Calculated properties

With r²SCAN+rVV10, we obtain for substitutional Zr on the Ti site at the 180° domain wall lying in the (100) plane of tetragonal PbTiO$_{3}$ (with a and b clamped to SrTiO3, charge 0, defect at (0.5, 0.5, 0.5) of the non-polar parent's cell, one defect per 145 Å² of wall, wall moving held flat) (remark: not checked against measurements) an energy barrier for the DW to step through the point defect, easy direction of motion of 0.612 eV, a barrier to the wall stepping through the defect in the less favourable direction of 0.613 eV, a largest overall uphill energy for the domain wall to get past the defect, easier of the two directions of 0.835 eV, an overall barrier to wall passage through the defect, higher-barrier direction of 0.835 eV and a domain-wall propagation barrier in the absence of the defect, at equal wall area of 0.753 eV.
Calculations on the aqueous conversion of [MoO2(C2H4NO2)(C2H5NO2)(OH)] (distorted octahedral, singlet, ligand bound by 1 amine N and 2 carboxyl O, protonated at amine N) to [MoO2(C2H5NO2)2(OH)2] (octahedral, singlet, ligand bound by 2 carboxyl O, protonated at amine N ×2) (balanced by liquid water; ligand, in any protonation state: glycinate) with r²SCAN-D4/SMD//B3LYP-D4 with no outer waters (remark: not checked against measurements) yield a standard Gibbs free energy change at 25 °C of 27.0 kJ mol⁻¹.